At the r2SCAN+rVV10 level, BiScS3 (Pnma) shows a density of 5.01 g/cm³, an energy above competing phases of 8 meV/atom and a cohesive energy of 4.52 eV/atom. At the r²SCAN level, ordered Ta0.125Nb0.875 (#139) shows a density of 9.56 g/cm³, an energy above competing phases of 1 meV/atom, a cohesive energy of 6.59 eV/atom and a states at Fermi level of 1.40 per eV per atom. According to r²SCAN, ThRu3B2 (#191) has a density of 11.42 g/cm³, an energy above competing phases of 18 meV/atom, a cohesive energy of 6.75 eV/atom and a states at Fermi level of 0.64 per eV per atom. At the r²SCAN level, Ga4As3P (P-43m) shows a density of 5.03 g/cm³, an energy above competing phases of 5 meV/atom and a cohesive energy of 3.39 eV/atom. At the r²SCAN level, LiBeAs (P4/nmm) shows a density of 3.49 g/cm³, an energy above competing phases of -113 meV/atom and a cohesive energy of 3.33 eV/atom. Experimentally, it has a density of 3.41 g/cm³ (ZrSiS type, single crystal). According to r²SCAN, Ba2Bi2O5 (P21/c) has a density of 7.55 g/cm³, an energy above competing phases of -21 meV/atom and a cohesive energy of 4.61 eV/atom. According to r2SCAN+rVV10, La2ZnO4 (Pnma) has a density of 5.68 g/cm³, an energy above competing phases of 56 meV/atom and a cohesive energy of 6.17 eV/atom. According to r2SCAN+rVV10, NbCu (P4/nmm) has a density of 8.64 g/cm³, an energy above competing phases of 180 meV/atom, a cohesive energy of 5.29 eV/atom and a states at Fermi level of 1.01 per eV per atom.